Calculations on Sn2GeSi5 in Cmm2 with PET-OMAD-S (machine-learned potential) (remark: without LO-TO splitting) yield a highest zone-center phonon of 451 cm-1.